Calculated properties

N40 Si29 Zr1 (Pm) / r2SCAN / bulk modulus: 246 GPa
Co3 Ge5 Si1 (C2/m) / r2SCAN / bulk modulus: 119 GPa
Sc4As3 (I-43d) / r2SCAN / bulk modulus: 91 GPa
InSe (Pnnm) / r2SCAN / bulk modulus: 25 GPa; vs lab value: InSe (γ, R3m): bulk modulus = 24 GPa (single crystal, single-crystal XRD)